Computed values

1. ScHfB<sub>4</sub> (P6/mmm): PBEsol+SOC plasma energy 5.4 eV, root mean square Fermi speed 0.70 ×10⁶ m/s, coupling weighted logarithmic mean phonon energy 49 meV, coupling weighted root mean square phonon energy 60 meV, lambda times mean square phonon energy 880 meV², phonon energy below which half of lambda lies 62 meV
2. Th3P4-type La<sub>3</sub>Te<sub>4</sub>: PBEsol+SOC plasma energy 2.1 eV, root mean square Fermi speed 0.23 ×10⁶ m/s, coupling weighted logarithmic mean phonon energy 10 meV, coupling weighted root mean square phonon energy 11 meV, lambda times mean square phonon energy 79 meV², phonon energy below which half of lambda lies 10 meV
3. niobium monoxide (NbO) (Pm-3m): DFT (r2SCAN) plasma energy 5.4 eV, root mean square Fermi speed 0.63 ×10⁶ m/s, coupling weighted logarithmic mean phonon energy 25 meV, coupling weighted root mean square phonon energy 30 meV, lambda times mean square phonon energy 480 meV², phonon energy below which half of lambda lies 22 meV
4. Eu<sub>4</sub>Ir (I4<sub>1</sub>/amd): DFT (PBEsol) plasma energy (carriers by spin, majority) 1.1 eV, states at Fermi level (carriers by spin, majority) 0.87 per eV per atom, electron phonon coupling lambda (carriers by spin, majority) 0.29, transport electron phonon coupling (carriers by spin, majority) 0.30, plasma energy (carriers by spin, minority) 1.4 eV, states at Fermi level (carriers by spin, minority) 0.22 per eV per atom
5. Ti<sub>6</sub>O (P-31m): DFT (r2SCAN) plasma energy 2.6 eV, root mean square Fermi speed 0.26 ×10⁶ m/s, states of both spins at Fermi level 0.61 per eV per atom, electron phonon coupling lambda 0.41, transport electron phonon coupling 0.41, phonon energy below which half of the transport coupling lies 21 meV
6. PdRhO<sub>2</sub> delafossite: DFT (r2SCAN) plasma energy 3.4 eV, root mean square Fermi speed 0.60 ×10⁶ m/s, states of both spins at Fermi level 0.14 per eV per atom, electron phonon coupling lambda 0.12, transport electron phonon coupling 0.14, phonon energy below which half of the transport coupling lies 12 meV
7. LaCuIn (P-62m): DFT (r2SCAN) plasma energy 2.6 eV, root mean square Fermi speed 0.34 ×10⁶ m/s, coupling weighted logarithmic mean phonon energy 9.6 meV, coupling weighted root mean square phonon energy 11 meV, lambda times mean square phonon energy 45 meV², phonon energy below which half of lambda lies 9.7 meV
8. TiTa<sub>5</sub>Ir<sub>2</sub> (P-4m2): PBEsol+SOC plasma energy 3.7 eV, root mean square Fermi speed 0.40 ×10⁶ m/s, states of both spins at Fermi level 0.56 per eV per atom, electron phonon coupling lambda 0.32, transport electron phonon coupling 0.33, phonon energy below which half of the transport coupling lies 16 meV
9. HoNiSi<sub>2</sub> (Cmcm): DFT (r2SCAN) plasma energy 4.9 eV, root mean square Fermi speed 0.65 ×10⁶ m/s, states of both spins at Fermi level 0.34 per eV per atom, electron phonon coupling lambda 0.39, transport electron phonon coupling 0.39, phonon energy below which half of the transport coupling lies 20 meV
10. Y<sub>5</sub>Al<sub>3</sub>C<sub>4</sub> (P4/mbm): DFT (r2SCAN) plasma energy 2.3 eV, root mean square Fermi speed 0.31 ×10⁶ m/s, states of both spins at Fermi level 0.36 per eV per atom, electron phonon coupling lambda 0.44, transport electron phonon coupling 0.46, phonon energy below which half of the transport coupling lies 26 meV
11. Y<sub>2</sub>Au<sub>3</sub>GaAl<sub>4</sub> (P-4m2): PBEsol+SOC plasma energy 4.7 eV, root mean square Fermi speed 0.66 ×10⁶ m/s, states of both spins at Fermi level 0.37 per eV per atom, electron phonon coupling lambda 0.42, transport electron phonon coupling 0.42, phonon energy below which half of the transport coupling lies 11 meV
12. ordered Hf<sub>0.5</sub>Zr<sub>0.5</sub>C (R-3m): PBEsol+SOC plasma energy 3.2 eV, root mean square Fermi speed 0.63 ×10⁶ m/s, coupling weighted logarithmic mean phonon energy 41 meV, coupling weighted root mean square phonon energy 52 meV, lambda times mean square phonon energy 440 meV², phonon energy below which half of lambda lies 58 meV
13. MoRh2Zn (P4/mmm): DFT (r2SCAN) plasma energy 6.5 eV, root mean square Fermi speed 0.63 ×10⁶ m/s, states of both spins at Fermi level 0.57 per eV per atom, electron phonon coupling lambda 0.50, transport electron phonon coupling 0.53, phonon energy below which half of the transport coupling lies 17 meV
14. NdRhSi<sub>3</sub> (I4mm): DFT (r2SCAN) plasma energy (a) 4.6 eV, plasma energy (c) 3.9 eV
15. YRhSn (P-62m): PBEsol+SOC plasma energy 3.2 eV, root mean square Fermi speed 0.36 ×10⁶ m/s, coupling weighted logarithmic mean phonon energy 8.6 meV, coupling weighted root mean square phonon energy 13 meV, lambda times mean square phonon energy 93 meV², phonon energy below which half of lambda lies 11 meV
16. CrPt<sub>8</sub> (I4/mmm): DFT (PBEsol) plasma energy (carriers by spin, majority) 4.5 eV, states at Fermi level (carriers by spin, majority) 1.07 per eV per atom, electron phonon coupling lambda (carriers by spin, majority) 0.55, transport electron phonon coupling (carriers by spin, majority) 0.58, plasma energy (carriers by spin, minority) 4.3 eV, states at Fermi level (carriers by spin, minority) 0.49 per eV per atom
17. LaPdGe<sub>2</sub> (Cmcm): DFT (r2SCAN) plasma energy 4.4 eV, root mean square Fermi speed 0.68 ×10⁶ m/s, states of both spins at Fermi level 0.34 per eV per atom, electron phonon coupling lambda 0.49, transport electron phonon coupling 0.48, phonon energy below which half of the transport coupling lies 11 meV
18. Sc<sub>2</sub>InS (R3m): DFT (r2SCAN) plasma energy (a) 3.9 eV, plasma energy (c) 2.3 eV
19. LaPd<sub>6</sub>Si<sub>4</sub> (P-6m2): DFT (r2SCAN) plasma energy 3.7 eV, root mean square Fermi speed 0.47 ×10⁶ m/s, states of both spins at Fermi level 0.38 per eV per atom, electron phonon coupling lambda 0.37, transport electron phonon coupling 0.38, phonon energy below which half of the transport coupling lies 15 meV
20. yttrium tetraboride (YB<sub>4</sub>) (P4/mbm): DFT (r2SCAN) plasma energy 3.4 eV, root mean square Fermi speed 0.67 ×10⁶ m/s, coupling weighted logarithmic mean phonon energy 38 meV, coupling weighted root mean square phonon energy 59 meV, lambda times mean square phonon energy 800 meV², phonon energy below which half of lambda lies 42 meV
21. TiW<sub>3</sub> (P4/mmm): PBEsol+SOC plasma energy (a) 6.8 eV, plasma energy (c) 6.9 eV
22. titanium diphosphide (TiP<sub>2</sub>) (Pnma): DFT (r2SCAN) plasma energy 2.2 eV, root mean square Fermi speed 0.37 ×10⁶ m/s, coupling weighted logarithmic mean phonon energy 29 meV, coupling weighted root mean square phonon energy 33 meV, lambda times mean square phonon energy 260 meV², phonon energy below which half of lambda lies 32 meV
23. Dy<sub>5</sub>Ni<sub>2</sub>Sb (I4/mcm): DFT (r2SCAN) plasma energy (a) 2.0 eV, plasma energy (c) 2.2 eV
24. La<sub>12</sub>Ni<sub>6</sub>Zn (Im-3): DFT (r2SCAN) plasma energy 2.2 eV, root mean square Fermi speed 0.25 ×10⁶ m/s, states of both spins at Fermi level 0.85 per eV per atom, electron phonon coupling lambda 1.11, transport electron phonon coupling 1.14, phonon energy below which half of the transport coupling lies 5.5 meV
25. SmPtAs (P6<sub>3</sub>/mmc): DFT (r2SCAN) plasma energy 2.6 eV, root mean square Fermi speed 0.45 ×10⁶ m/s, coupling weighted logarithmic mean phonon energy 10 meV, coupling weighted root mean square phonon energy 13 meV, lambda times mean square phonon energy 46 meV², phonon energy below which half of lambda lies 11 meV
26. BaCuAl<sub>6</sub> (P4/mmm): DFT (r2SCAN) plasma energy 4.6 eV, root mean square Fermi speed 0.72 ×10⁶ m/s, coupling weighted logarithmic mean phonon energy 20 meV, coupling weighted root mean square phonon energy 26 meV, lambda times mean square phonon energy 230 meV², phonon energy below which half of lambda lies 22 meV
27. Nb<sub>5</sub>Cu<sub>4</sub>Si<sub>4</sub> (I4/m): DFT (r2SCAN) plasma energy (a) 2.4 eV, plasma energy (c) 2.8 eV
28. ordered Hf<sub>0.25</sub>Zr<sub>0.75</sub>C (Pm-3m): DFT (r2SCAN) plasma energy 3.1 eV, root mean square Fermi speed 0.64 ×10⁶ m/s, coupling weighted logarithmic mean phonon energy 41 meV, coupling weighted root mean square phonon energy 50 meV, lambda times mean square phonon energy 470 meV², phonon energy below which half of lambda lies 55 meV
29. Zr<sub>2</sub>N (P4<sub>2</sub>/mnm): DFT (r2SCAN) plasma energy 4.0 eV, root mean square Fermi speed 0.48 ×10⁶ m/s, states of both spins at Fermi level 0.43 per eV per atom, electron phonon coupling lambda 0.41, transport electron phonon coupling 0.43, phonon energy below which half of the transport coupling lies 24 meV
30. Ti<sub>3</sub>NiAl<sub>2</sub>N (Fd-3m): DFT (r2SCAN) plasma energy 1.6 eV, root mean square Fermi speed 0.22 ×10⁶ m/s, states of both spins at Fermi level 0.27 per eV per atom, electron phonon coupling lambda 0.18, transport electron phonon coupling 0.18, phonon energy below which half of the transport coupling lies 30 meV
31. Sc3P2Te (P63/mmc): PBEsol+SOC plasma energy 3.1 eV, root mean square Fermi speed 0.53 ×10⁶ m/s, states of both spins at Fermi level 0.27 per eV per atom, electron phonon coupling lambda 0.13, transport electron phonon coupling 0.16, phonon energy below which half of the transport coupling lies 26 meV
32. Pt<sub>2</sub>Ge (I4/mmm): PBEsol+SOC plasma energy 6.6 eV, root mean square Fermi speed 1.00 ×10⁶ m/s, coupling weighted logarithmic mean phonon energy 8.6 meV, coupling weighted root mean square phonon energy 13 meV, lambda times mean square phonon energy 48 meV², phonon energy below which half of lambda lies 7.9 meV